According to optB88-vdW//rev-vdW-DF2, the dissociation of adsorbed CH3NCH2 into adsorbed CH3NCH and H on Cu(111) (remark: not checked against measurements) has a reaction energy for separately adsorbed reactants and products of 0.46 eV.
At the optB88-vdW//rev-vdW-DF2 level, the reaction Ru(CH2CHCHCH2)(PhEt)* + O* → Ru(cyclo[C(CHCH3)CHCHCHCHCH])(CH2CHCHCH2)* + OH* on Ru(0001) (PhEt: ethylbenzene) (remark: this method puts whole depositions too far uphill) shows a reaction energy for separately adsorbed reactants and products of -0.37 eV.
According to HSE06-D3(BJ)//r2SCAN+rVV10, the reaction HfCp2Cl2 → Hf(C5H5)2Cl* + Cl* (HfCp2Cl2 = dichlorobis(cyclopentadienyl)hafnium) on Cu2O(100) with 5.6×10¹⁴ cm⁻² bridging OH (copper native oxide model) (1.43 nm² surface unit cell) (remark: not checked against measurements) has a reaction energy from the separated reactants to the adsorbed products, with the surface annealed of -1.42 eV.
According to rev-vdW-DF2, the reaction Ir(Cp)* → Ir* + (Cp)* on Ir(111) precovered with 5.8 O per nm² (1.03 nm² cell) (remark: this method puts whole depositions too far uphill) has a reaction energy for separately adsorbed reactants and products of 0.32 eV.
According to r2SCAN+rVV10//rev-vdW-DF2, bond scission in SiH2I* yielding SiH2* + I* on hexagonal MoSi2(10-11) terminated by Si atoms (remark: not checked against measurements; the surface itself rearranges) has a reaction energy for separately adsorbed reactants and products of -0.68 eV.
At the r2SCAN+rVV10//rev-vdW-DF2 level, the reaction C2H4* → 2 CH2* on Si-terminated tetragonal WSi2(112) (remark: not checked against measurements; the surface itself rearranges) shows a reaction energy for separately adsorbed reactants and products of 0.01 eV.
According to r2SCAN+rVV10//rev-vdW-DF2, the dissociation of adsorbed BH2F into adsorbed BHF and H on Mo(110) (remark: not checked against measurements) has a reaction energy for separately adsorbed reactants and products of -0.35 eV.
According to r2SCAN+rVV10//rev-vdW-DF2, splitting of Ni(C2H5)Cl* into co-products NiCl* and C2H5* on the (111) face of nickel (remark: this method puts whole depositions too far uphill) has a reaction energy for separately adsorbed reactants and products of 0.27 eV.
According to optB88-vdW//rev-vdW-DF2, surface decomposition of Al(C2H5)2I* to Al(C2H5)2* + I* on the Al termination of Al3Ti(110) (remark: this method puts whole depositions too far uphill) has a reaction energy for separately adsorbed reactants and products of -0.12 eV.
At the rev-vdW-DF2 level, the loss of hydrogen from SiH3N(C(CH3)(NCH3))(CH3)* to form SiH2N(C(CH3)(NCH3))(CH3)* and H* on the Si-terminated (111) facet of NiSi2 (remark: not checked against measurements) shows a reaction energy for separately adsorbed reactants and products of -0.80 eV.
At the optB88-vdW//rev-vdW-DF2 level, Ti(NH3)F3(a) → TiF3(a) + NH3(a), TiN(100), N/Ti termination (remark: this method puts whole depositions too far uphill) shows a reaction energy for separately adsorbed reactants and products of 0.35 eV.
At the r2SCAN+rVV10 level, the reaction Si-H + H2O → Si-OH + H2 of one molecule with one Si-H bond in hydrogenated amorphous SiCN with 39 atomic percent hydrogen (simulated as Si36N22C28H54) (one representative bond, length 1.49 Å, reacting Si center with 1 H and 3 C neighbors, departing H with 1 Si) (remark: this method missed its lab check on reaction energies; the glass is a bond-switching model) shows an overall reaction energy from the separated molecule and glass to the reacted glass and gaseous by-product (negative if exothermic) of -1.05 eV.